reduced-density amorphous InGaZnO4 (ρ = 5.24 g cm⁻³), O atom (bonded to 2 In and 1 Ga at 1.83 to 2.18 Å), defect-free, quenched sample 5 by LAK on r²SCAN geometries (remark: such values missed their lab check; a learned potential made the glass) → ¹⁷O NMR quadrupolar coupling parameter C_Q 5.30 MHz